* (010) Ga<sub>2</sub>ZnMg<sub>8</sub> surface in C2/m, no. 12, top layer Ga2ZnMg8, then Ga2ZnMg8: r2SCAN out-of-plane displacement of outer gallium atoms (positive away from the slab centre) 0.06 angstrom, out-of-plane displacement of outer zinc atoms (positive away from the slab centre) 0.01 angstrom
* (101) Cd<sub>2</sub>HgMgSe<sub>4</sub> surface in I-42m, no. 121, top layer half a layer of Hg, then Se: r2SCAN+rVV10 out-of-plane displacement of outer mercury atoms (positive away from the slab centre) -1.20 angstrom
* CuSbSe in Pnma, (001) surface, ending in SbSe over Cu: r2SCAN out-of-plane displacement of outer selenium atoms (positive away from the slab centre) -0.15 angstrom, out-of-plane displacement of outer antimony atoms (positive away from the slab centre) 0.05 angstrom
* (110) Zn<sub>5</sub>V<sub>4</sub> surface in I4/mmm, no. 139, top layer half a layer of Zn, then V<sub>2</sub>Zn: r2SCAN out-of-plane displacement of outer zinc atoms (positive away from the slab centre) -0.08 angstrom
* (10-2) Ta<sub>3</sub>GdO<sub>9</sub> surface in P2<sub>1</sub>/m, no. 11, top layer 2 O, then 2 O and O: r2SCAN out-of-plane displacement of outer oxygen atoms (positive away from the slab centre) -1.24 angstrom
* BiGe4Te5 in Immm, (001) surface, ending in half a plane of BiTe over Ge: r2SCAN+rVV10 out-of-plane displacement of outer bismuth atoms (positive away from the slab centre) -0.22 angstrom, out-of-plane displacement of outer tellurium atoms (positive away from the slab centre) -0.18 angstrom
* (001) AlSr<sub>3</sub>N<sub>3</sub> surface in P2<sub>1</sub>/c, no. 14, top layer Sr, then N: r2SCAN out-of-plane displacement of outer strontium atoms (positive away from the slab centre) 0.08 angstrom
* (100) SnBaO<sub>2</sub> surface in P2<sub>1</sub>/c, no. 14, top layer O, then Sn and O: r2SCAN out-of-plane displacement of outer oxygen atoms (positive away from the slab centre) -0.59 angstrom
* (110) dittmarite-type KMgPO<sub>4</sub>·H<sub>2</sub>O surface, top layer H, then O and O: r2SCAN out-of-plane displacement of outer hydrogen atoms (positive away from the slab centre) -0.29 angstrom
* CsNbN2 in Fd-3m, (110) surface, ending in half a plane of N over CsNbN: r2SCAN out-of-plane displacement of outer nitrogen atoms (positive away from the slab centre) -0.32 angstrom
* (103) AgZr<sub>2</sub> surface in I4/mmm, no. 139, top layer AgZr2, then AgZr2: r2SCAN out-of-plane displacement of outer zirconium atoms (positive away from the slab centre) -0.08 angstrom, out-of-plane displacement of outer silver atoms (positive away from the slab centre) -0.01 angstrom
* (101) MnZrGe surface in Pnma, no. 62, top layer ZrGe, then Zr: r2SCAN out-of-plane displacement of outer zirconium atoms (positive away from the slab centre) -0.15 angstrom, out-of-plane displacement of outer germanium atoms (positive away from the slab centre) 0.04 angstrom